{"formula": "(131) monoclinic Sc2HfN3 surface", "sg": "C2/m, No. 12", "xc": "r2SCAN", "surface energy per unit area [J/m^2]": 1.52}
{"formula": "hexagonal ScGaO3", "sg": "P6_3/mmc, No. 194", "xc": "r2SCAN", "bulk modulus B_0 [GPa]": 204}
{"formula": "monoclinic BaSr(O2)2", "sg": "C2/m, No. 12", "xc": "r2SCAN", "volumetric mass density [g/cc]": 5.13, "decomposition energy (negative if stable) [meV atom⁻¹]": 37, "cohesive energy [eV/atom]": 4.59}
{"formula": "Cs2AgNdBr6", "sg": "Fm-3m", "case": "(221) surface", "xc": "r2SCAN+rVV10", "surface energy per unit area [J/m^2]": 0.29}
{"formula": "Ca4IrO6", "sg": "R-3c", "xc": "r2SCAN", "volumetric mass density [g/cc]": 5.32, "decomposition energy (negative if stable) [meV atom⁻¹]": 30, "cohesive energy [eV/atom]": 5.55, "density of states at the Fermi energy [per eV per atom]": 0.07}
{"formula": "rhombohedral CsInI2", "sg": "R-3m, No. 166", "xc": "r2SCAN+rVV10", "V/N [Å³ per atom]": 48.4}
{"formula": "orthorhombic Ca2MgAs2", "sg": "Cmc2_1, No. 36", "xc": "Boltzmann equation in r2SCAN+rVV10", "relative coherence contribution to the lattice thermal conductivity at 300 K (BTE, r2SCAN) [%]": 4.61, "ratio of κ_L in the most conductive direction to that in the least conductive at 300 K (Boltzmann transport, r²SCAN)": 1.54, "r2SCAN BTE phonon thermal conductivity κ_ph in the direction of poorest heat conduction at 300 K [W m⁻¹ K⁻¹]": 2.60, "mean fractional phonon linewidth at T = 300 K from r²SCAN Boltzmann transport calculations [%]": 1.42, "average lattice thermal conductivity at 300 K (r2SCAN+rVV10) [W m⁻¹ K⁻¹]": 3.2}
{"formula": "cubic GdRuGa3", "sg": "Pm-3m, No. 221", "xc": "r2SCAN+rVV10", "volumetric mass density [g/cc]": 8.93, "decomposition energy (negative if stable) [meV atom⁻¹]": 17, "cohesive energy [eV/atom]": 4.63, "density of states at the Fermi energy [per eV per atom]": 0.34}